{"formula": "GeTaSe2", "sg": "P-6m2", "xc": "r2SCAN+rVV10", "G [GPa]": 31, "tensile modulus [GPa]": 82}